Simulation summary

ordered Zr₀.₅Ti₀.₅Si₂ in F222, +0.8% biaxial strain in the (010) plane | DFT-r2SCAN | lattice constant a 4.990 Å | lattice constant b 8.475 Å | lattice constant c 8.844 Å | density 4.465 g/cm³ | mean distance to the nearest neighbour 2.616 Å | shortest distance from Si to its first shell of neighbours 2.594 Å
In₂GaAlO₆ in P6̄m2, -2% biaxial strain in the (11-20) plane | DFT (LDA) | energy relative to the unstrained cell 8.087 meV/atom | mean in-plane stress, positive in tension -5.792 GPa